Simulation summary

Ba7BrClF12 (space group P-6) | G0W0 from r²SCAN | least direct gap by G0W0 from r2SCAN: 8.99 eV | excess of the least direct gap over the band gap by G0W0 from r2SCAN: 0.00 eV
Ge₂Sb₂Te₅ (space group P3m1, No. 156) | r²SCAN+rVV10 | calculated band gap: 0.20 eV [experimental value: Ge2Sb2Te5 (phase not stated): optical gap = 0.5 eV (polycrystal, optical absorption)]
VRh₂CrO₆ (space group P2₁, No. 4) | r²SCAN+U | largest atomic moment: 2.42 μB | magnetisation: 0.59 T | lead of parallel spins over the best other order: 6 meV per magnetic atom
RuCrGdB₆ (space group Imm2, No. 44) | r2SCAN meta-GGA | magnetic moment: 0.62 μB/atom
SnGeSe₂ (space group R3m, No. 160) | DFT (PBE) | density: 5.59 g/cm³ | energy above competing phases: 15 meV/atom | cohesive energy: 3.35 eV/atom
Rb2MnCoH6 (space group I4/mmm) | r2SCAN meta-GGA | density: 3.83 g/cm³ | energy above competing phases: 172 meV/atom | cohesive energy: 2.38 eV/atom | states at Fermi level: 0.19 per eV per atom
IrTeBr (space group C2/m, No. 12) | HSE06 hybrid DFT | calculated least direct gap: 1.52 eV
Ac₃O₃I₂Cl (space group P2₁/m, No. 11), spin-unpolarized | r²SCAN+rVV10 | shear modulus: 23.9 GPa | Young's modulus: 57.8 GPa